{"compound": "silicon(IV) selenide", "space_group": "P3_121", "method": "DFT-PBEsol", "frequency of the lowest Γ-point optical mode (negative values denote imaginary frequencies) [cm⁻¹]": 32.79}
{"compound": "Ir1 P4", "space_group": "Immm", "method": "DFT (LDA)", "frequency of the lowest Γ-point optical mode (negative values denote imaginary frequencies) [cm⁻¹]": 118.9}
{"compound": "GaSe", "system": "sheet", "method": "PBE+D4", "frequency of the lowest Γ-point optical mode (negative values denote imaginary frequencies) [cm⁻¹]": 54.49}
{"compound": "Al2 Cl8 K1 Rb1", "space_group": "Cmmm", "method": "SevenNet-0 (machine-learned potential)", "frequency of the lowest Γ-point optical mode (negative values denote imaginary frequencies) [cm⁻¹]": -48.13}
{"compound": "Heusler LiAg2In", "method": "MACE-MPA-0 (machine-learned potential)", "frequency of the lowest Γ-point optical mode (negative values denote imaginary frequencies) [cm⁻¹]": 82.58}
{"compound": "KMgSb", "space_group": "P4/nmm", "method": "AM05", "frequency of the lowest Γ-point optical mode (negative values denote imaginary frequencies) [cm⁻¹]": 74.28}
{"compound": "Ni2PdSn", "space_group": "Fm-3m", "method": "DFT (LDA)", "frequency of the lowest Γ-point optical mode (negative values denote imaginary frequencies) [cm⁻¹]": 162.0}
{"compound": "GaAlP2", "space_group": "P-4m2", "system": "+1.6% uniaxial strain along [100], other dimensions held", "method": "DFT-PBE", "frequency of the lowest Γ-point optical mode (negative values denote imaginary frequencies) [cm⁻¹]": 124.3, "orientationally averaged electronic relative permittivity εr,∞": 9.430, "directionally averaged long-wavelength refractive index": 3.071}
{"compound": "1T-NbTe2", "space_group": "P-3m1", "system": "-1.5% biaxial strain in the (0001) plane", "method": "vdW-DF-C09", "frequency of the lowest Γ-point optical mode (negative values denote imaginary frequencies) [cm⁻¹]": 114.5}
{"compound": "Ge5 N8 Si1", "space_group": "I-4", "method": "MACE-MPA-0 (machine-learned potential)", "frequency of the lowest Γ-point optical mode (negative values denote imaginary frequencies) [cm⁻¹]": 150.3}
{"compound": "FeSi-type ruthenium monosilicide", "system": "biaxially strained by -1.5% in the (001) plane", "method": "DFT (r2SCAN)", "frequency of the lowest Γ-point optical mode (negative values denote imaginary frequencies) [cm⁻¹]": 167.5}
{"compound": "half-Heusler HfNiSi", "system": "4 GPa", "method": "DFT (r2SCAN)", "frequency of the lowest Γ-point optical mode (negative values denote imaginary frequencies) [cm⁻¹]": 252.7}
{"compound": "N5 Nb2 Ru3", "space_group": "R-3m", "method": "PET-OMat-S (machine-learned potential)", "frequency of the lowest Γ-point optical mode (negative values denote imaginary frequencies) [cm⁻¹]": -325.4}
{"compound": "titanium(IV) oxide (anatase)", "method": "DFT-PBE", "frequency of the lowest Γ-point optical mode (negative values denote imaginary frequencies) [cm⁻¹]": 118.2, "orientationally averaged electronic relative permittivity εr,∞": 6.715, "directionally averaged long-wavelength refractive index": 2.591, "refractive index difference ne − no": -0.107, "experiment": "electronic permittivity 6.25 (anatase, at 600 nm), refractive index 2.54 (anatase, at 589 nm, mean of principal indices), size of the birefringence 0.0732 (anatase, at 589 nm, 298 K)"}
{"compound": "C1 Eu1 Se1 Zn2", "space_group": "P3m1", "method": "MACE-MPA-0 (machine-learned potential)", "frequency of the lowest Γ-point optical mode (negative values denote imaginary frequencies) [cm⁻¹]": 75.82}
{"compound": "fluorite-type scandium(II) hydride", "space_group": "Fm-3m", "method": "DFT-PBEsol", "frequency of the lowest Γ-point optical mode (negative values denote imaginary frequencies) [cm⁻¹]": 1023}
{"compound": "fluorite-type nickel disilicide", "system": "uniaxially strained by -2.4% along [001]", "method": "GFN1-xTB (tight binding)", "frequency of the lowest Γ-point optical mode (negative values denote imaginary frequencies) [cm⁻¹]": 166.2}
{"compound": "Al1 V1", "space_group": "P-6m2", "system": "biaxially strained by +1.5% in the (0001) plane", "method": "PET-OMat-S (machine-learned potential)", "frequency of the lowest Γ-point optical mode (negative values denote imaginary frequencies) [cm⁻¹]": 200.2}
{"compound": "ZnHgSeTe", "space_group": "Pmm2", "system": "-0.5% biaxial strain in the (100) plane", "method": "DFT-PBE", "frequency of the lowest Γ-point optical mode (negative values denote imaginary frequencies) [cm⁻¹]": 33.76}
{"compound": "Ga2 N3 Y1", "space_group": "P3m1", "method": "MACE-MPA-0+D3(BJ) (machine-learned potential)", "frequency of the lowest Γ-point optical mode (negative values denote imaginary frequencies) [cm⁻¹]": -34.54}
{"compound": "2H-zinc monosulfide", "method": "DFT-PBEsol", "frequency of the lowest Γ-point optical mode (negative values denote imaginary frequencies) [cm⁻¹]": 69.03, "orientationally averaged electronic relative permittivity εr,∞": 5.992, "experiment": "ZnS (phase not stated): electronic permittivity 5.07 (300 K)"}
{"compound": "Al1 Cu2 Ga1 O4", "space_group": "P-3m1", "system": "biaxially strained by +3% in the (0001) plane", "method": "PBEsol+D3", "frequency of the lowest Γ-point optical mode (negative values denote imaginary frequencies) [cm⁻¹]": 51.11}
{"compound": "As1 B2 N1", "space_group": "P-4m2", "system": "biaxially strained by +1% in the (110) plane", "method": "DFT (r2SCAN)", "frequency of the lowest Γ-point optical mode (negative values denote imaginary frequencies) [cm⁻¹]": 320.2}
{"compound": "S1 Sb2 Te2", "system": "isolated sheet, +0.75% in-plane biaxial strain", "method": "DFT-PBEsol", "frequency of the lowest Γ-point optical mode (negative values denote imaginary frequencies) [cm⁻¹]": 48.51}
{"compound": "layered hexagonal aluminium nitride", "space_group": "P6_3/mmc", "method": "DFT (r2SCAN)", "frequency of the lowest Γ-point optical mode (negative values denote imaginary frequencies) [cm⁻¹]": 258.6, "orientationally averaged electronic relative permittivity εr,∞": 4.303, "directionally averaged long-wavelength refractive index": 2.074, "refractive index difference ne − no": 0.094, "experiment": "AlN (P63mc): electronic permittivity 4.6; AlN (wurtzite, P63mc): refractive index 2.2 (300 K)"}
{"compound": "zinc blende SiGe", "space_group": "F-43m", "system": "uniaxially strained by -2% along [111]", "method": "GFN1-xTB (tight binding)", "frequency of the lowest Γ-point optical mode (negative values denote imaginary frequencies) [cm⁻¹]": 334.4}
{"compound": "LiPtAl2", "space_group": "Fm-3m", "method": "PET-OMAD-S (machine-learned potential)", "frequency of the lowest Γ-point optical mode (negative values denote imaginary frequencies) [cm⁻¹]": 191.5}
{"compound": "Al1 N2 Sc1", "space_group": "P3m1", "system": "5 GPa", "method": "DFT (r2SCAN)", "frequency of the lowest Γ-point optical mode (negative values denote imaginary frequencies) [cm⁻¹]": 215.7, "orientationally averaged electronic relative permittivity εr,∞": 5.384, "directionally averaged long-wavelength refractive index": 2.320, "refractive index difference ne − no": -0.015}
{"compound": "Al1 As1 Ga1 Sb1", "space_group": "P3m1", "method": "DFT-PBE", "frequency of the lowest Γ-point optical mode (negative values denote imaginary frequencies) [cm⁻¹]": 50.04}
{"compound": "Cl4 Pb1 Sr1", "space_group": "R-3m", "method": "PET-MAD-S 1.6 (machine-learned potential)", "frequency of the lowest Γ-point optical mode (negative values denote imaginary frequencies) [cm⁻¹]": 44.02}
{"compound": "Ba2 Nb1 O6 Y1", "space_group": "P4/mmm", "method": "SevenNet-l3i5 (machine-learned potential)", "frequency of the lowest Γ-point optical mode (negative values denote imaginary frequencies) [cm⁻¹]": -303.8}
{"compound": "Al1 C1 Nb1 Ti1", "space_group": "P-6m2", "system": "+3% strain along the [0001] axis, no transverse cell relaxation", "method": "PET-MAD-S 1.6 (machine-learned potential)", "frequency of the lowest Γ-point optical mode (negative values denote imaginary frequencies) [cm⁻¹]": 84.85}